[DFT (PBEsol)] IrPdSi2 in Pmc21, (110) surface, 9.0 Å film: DOS within ~0.2 eV of EF = 0.405 states/eV per atom
[r2SCAN meta-GGA] BaCuGa₃ (100) in I4mm, #107, 4.4 Å thick: DOS within ~0.2 eV of EF = 0.754 states/eV per atom
[HSE06 hybrid DFT] YGa3Al2 in P-3m1, (10-10) surface, 11.7 Å film: DOS within ~0.2 eV of EF = 0.325 states/eV per atom
[r2SCAN+SOC] Zr₂ZnN (11-20) in R-3m, #166, 8.1 Å thick: DOS within ~0.2 eV of EF = 0.572 states/eV per atom
[MVS] WPt₂ (001) in Cmcm, #63, 9.0 Å thick: DOS within ~0.2 eV of EF = 0.551 states/eV per atom
[DFT (PBEsol)] NiCu₄Al₂ in Cm, #8: DOS within ~0.2 eV of EF = 0.328 states/eV per atom, Voigt–Reuss–Hill shear modulus = 48.02 GPa, Hill-averaged Young's modulus = 130.5 GPa, νH = 0.359, speed of sound (longitudinal, polycrystalline) = 5.471 km/s, polycrystalline transverse sound velocity = 2.567 km/s
[DFT (PBEsol)] Zr2TiNbN4 in P-6m2, (11-20) surface, 6.1 Å film: DOS within ~0.2 eV of EF = 0.558 states/eV per atom
[DFT-LDA] VWAsP in Pmn21, (010) surface, 11.4 Å film: DOS within ~0.2 eV of EF = 0.593 states/eV per atom
[DFT (PBEsol)] ScAg₂Zn (010) in Cmcm, #63, 10.2 Å thick: DOS within ~0.2 eV of EF = 0.507 states/eV per atom
[DFT (PBEsol)] LaPdSb2, (100) film, about 9 Å thick, with Bi for the outermost Sb: DOS within ~0.2 eV of EF = 0.636 states/eV per atom
[HISS] PdSn, (110) film, about 10 Å thick, with Pb for the outermost Sn: DOS within ~0.2 eV of EF = 0.260 states/eV per atom
[r2SCAN+SOC] Ca2AuGe2 in C2/m: DOS within ~0.2 eV of EF = 0.283 states/eV per atom
[rMS-RPBEl] EuGe2-type barium silicide (10-11), 11.6 Å thick: DOS within ~0.2 eV of EF = 0.399 states/eV per atom
[r2SCAN meta-GGA] CuGe₂As₃ (010) in Imm2, #44, 17.7 Å thick: DOS within ~0.2 eV of EF = 0.160 states/eV per atom
[r2SCAN meta-GGA] MgY₈S₄ (101) in I4/m, #87, 11.0 Å thick: DOS within ~0.2 eV of EF = 0.787 states/eV per atom
[vdW-DF2] VCl3 in R-3, sheet, 2 layers: DOS within ~0.2 eV of EF = 0.970 states/eV per atom, spin polarisation in the vicinity of the Fermi level = 100 %, largest local spin magnetic moment μ_spin = 1.881 μ_B